Simulation summary

| formula | space group | case | functional | remark | result |
|---|---|---|---|---|---|
| zinc-blende silicon carbide | - | rhodium on the carbon site, +1 charge state, excluding phonon scattering by free carriers | r²SCAN + T-matrix and Boltzmann transport | this method missed its lab check on dopants that give free carriers; the defect's scattering is probably a little low; may not be converged in the phonon mesh | lattice thermal conductivity at 300 K for a defect concentration of 1 × 10¹⁷ cm⁻³ 503 W/mK; phonon heat conductivity for 1 × 10¹⁸ defects per cubic centimetre at 300 K 487 W/mK; phonon thermal conductivity at 300 K and a defect density of 1 × 10¹⁹ cm⁻³ 409 W/mK; κ$_{latt}$(300 K) at a defect concentration of 1×10²⁰ cm⁻³ 205 W/mK |
| carbon (C) | #227 | germanium on a lattice site, electrically neutral | HSE06 (partly with r²SCAN force constants) + T-matrix and Boltzmann transport | the same calculation in r2SCAN missed its lab check; rough, as it's largely extrapolated to long waves | lattice part of the thermal conductivity at 300 K with 1 × 10²¹ defects per cm³ 190 W/mK |
| indium gallium zinc oxide (ZnInGaO$_{4}$) | #160 | sodium on the zinc site, orientationally averaged, ordered configuration, 1×10²⁰ cm⁻³ defects in the -1 charge state, without scattering by free carriers | r²SCAN + T-matrix and Boltzmann transport | this method missed its lab check on dopants that give free carriers; the defect's scattering is probably a little low; the change in the bonds probably reaches beyond the atoms calculated; the real, disordered material conducts heat much less well | LTC at 300 K with a 20 nm boundary MFP 5.39 W/mK; LTC at 300 K with a 100 nm boundary MFP 9.50 W/mK; LTC at 300 K with a 1000 nm boundary MFP 16.1 W/mK |
| wurtzite AlN | P63mc | Ti on Al's site, neutral, 1 unpaired electron, 1e20 defects/cm³, averaged over directions | r²SCAN + T-matrix and Boltzmann transport | this method missed its lab check; leaves out scattering by the defect's spin or reorientation | LTC at 300 K with a 20 nm boundary MFP 30.2 W/mK; LTC at 300 K with a 100 nm boundary MFP 63.9 W/mK; LTC at 300 K with a 1000 nm boundary MFP 104 W/mK |
| α-Ga2O3 | R-3c | Ge on Ga's site, charge +1, no free-carrier scattering, averaged over directions | HSE06 (partly with r²SCAN force constants) + T-matrix and Boltzmann transport | the same calculation in r2SCAN missed its lab check on dopants that give free carriers; the defect's scattering is probably a little low | lattice thermal conductivity at 300 K for a defect concentration of 1 × 10¹⁷ cm⁻³ 14.7 W/mK; phonon heat conductivity for 1 × 10¹⁸ defects per cubic centimetre at 300 K 14.7 W/mK; phonon thermal conductivity at 300 K and a defect density of 1 × 10¹⁹ cm⁻³ 14.7 W/mK; κ$_{latt}$(300 K) at a defect concentration of 1×10²⁰ cm⁻³ 14.4 W/mK; lattice part of the thermal conductivity at 300 K with 1 × 10²¹ defects per cm³ 12.8 W/mK |
| α-alumina | #167 | copper at an interstitial site, +1 charge state, excluding phonon scattering by free carriers, isotropic average | HSE06 (partly with r²SCAN force constants) + T-matrix and Boltzmann transport | the same calculation in r2SCAN missed its lab check on dopants that give free carriers; the defect's scattering is probably a little low | lattice thermal conductivity at 300 K for a defect concentration of 1 × 10¹⁷ cm⁻³ 37.3 W/mK; phonon heat conductivity for 1 × 10¹⁸ defects per cubic centimetre at 300 K 37.1 W/mK; phonon thermal conductivity at 300 K and a defect density of 1 × 10¹⁹ cm⁻³ 35.8 W/mK; κ$_{latt}$(300 K) at a defect concentration of 1×10²⁰ cm⁻³ 28.4 W/mK; lattice part of the thermal conductivity at 300 K with 1 × 10²¹ defects per cm³ 13.7 W/mK |
| zinc-blende BP | F-43m | Sn on B's site, charge +1, no free-carrier scattering, 1e20 defects/cm³ | r²SCAN + T-matrix and Boltzmann transport | this method missed its lab check on dopants that give free carriers | lattice thermal conductivity κ$_{L}$ at 300 K in the mass-only approximation for defect scattering 138 W/mK; lattice thermal conductivity at 300 K with defect scattering from force-constant changes only 270 W/mK |